Calculations on a (001) film of Ru$_6$Ti$_5$W (roughly 13 Å in thickness, corresponding to a {110} face of the cubic parent) with DFT-HSE06 (remark: doubtful: this k-mesh is coarse for a metal) yield a work function of 4.72 eV.

With DFT-r2SCAN, we obtain for a (010) film of Ba$_3$IrO$_6$ (approximately 12 Å thick, indexed in the ordered unit cell, with S on the outermost O sites) a work function of 3.87 eV.

Calculations on LuPb$_2$ (101) (space group #139) (3.6-Å-thick slab) with DFT-HSE06 yield a work function of 4.05 eV.

With DFT-r2SCAN, we obtain for the (110) surface of Y5Au4Al (space group P4/mmm) (7.5 Å film) a work function of 3.42 eV.

With SOGGA, we obtain for neutral Bi on the I site in a sheet of Bi$_2$O$_2$BrI (24 atoms per supercell) (remark: doubtful) a work function of 5.60 eV.

With HISS, we obtain for CaMg$_3$ (10-11) (space group #194) (7.9-Å-thick slab) a work function of 3.46 eV.

Calculations on C54 titanium disilicide (110) (4.1-Å-thick slab) with optB88-vdW (remark: doubtful) yield a work function of 4.00 eV. In the lab, TiSi2 (Fddd) shows a work function of 4 eV (approximate mid-value of reported values).

Calculations on BiCu$_3$Se$_4$ (010) (space group #31) (13.7-Å-thick slab) with DFT-PBEsol yield a work function of 4.75 eV.

With DFT-PBEsol, we obtain for the (11-20) surface of BaCuTeO6 (space group P312) (7.7 Å film) a work function of 6.70 eV.

With DFT-PBEsol, we obtain for InNi$_4$Sb (110) (space group #63) (10.9-Å-thick slab) a work function of 4.47 eV.

Calculations on BaCaZn (101) (space group #129) (11.1-Å-thick slab) with v2-sregTM yield a work function of 2.93 eV.

Calculations on the (010) surface of Mg5Sn2 (space group Ibam) (14.1 Å film) with DFT-PBEsol yield a work function of 3.70 eV.

Calculations on the (010) surface of La6PSb5 (space group C2/m) (20.3 Å film) with HSEsol yield a work function of 3.91 eV.

Calculations on NbTi (001) (space group #129) (19.3-Å-thick slab) with DFT-PBEsol yield a work function of 3.42 eV.

With DFT-HSE06, we obtain for CaGePt (001) (space group #14) (7.0-Å-thick slab) a work function of 3.79 eV.

Calculations on Ag$_6$Au$_5$Sn (001) (space group #71) (12.3-Å-thick slab) with DFT-r2SCAN yield a work function of 4.45 eV.